First-principles data

(11-20)-oriented Fe2Co3Ni2 surface (space group R3m, No. 160), 4.9 Å slab by optPBE-vdW => magnetization M 1.73 μB/atom